DFT results

Within r²SCAN+rVV10, a neutral N atom on Ge's site in clean Ge(111)-2x2, adatom model (1.66 nm² simulation cell) is found to have a mean N–host bond length in the top atomic layer (a threefold site) of 1.94 Å, an average bond distance ⟨r⟩ to the surrounding host atoms for N in the third atomic plane of 2.07 Å and an average bond length between a N atom in the sixth atomic layer and its host neighbors of 2.12 Å.